Q: What does DFT-r2SCAN give for the VAl5(10-10) surface (#182)?
A: The surface energy is 1.47 J/m².

Task: estimate the DFT-r2SCAN result for LiPrO2 (P21/c).
Answer: energy of formation -2.99 eV per atom

Task: estimate the DFT-r2SCAN result for a neutral S vacancy (VS) in AgPd3S4 (#84) (S-rich chemical potentials).
Answer: defect formation energy 2.36 eV

Task: estimate the r2SCAN+U result for interstitial O (O_i) in Sr3LaCo2O8 (#38).
Answer: binding energy of one added O atom -0.38 eV, volume that one added O atom takes up 11.3 Å³, change of the cell's net moment with one O atom added 0.00 μB and size of the change of volume on adding one O atom 11.35 Å³